Simulation summary

Within r2SCAN meta-GGA, Al on Hf's site next to Mg on Hf's site in monoclinic HfO2 in P21/c is found to have a lowest energy found relative to the nearest pair (charge -3, 4.54 Å apart) of 0.06 eV.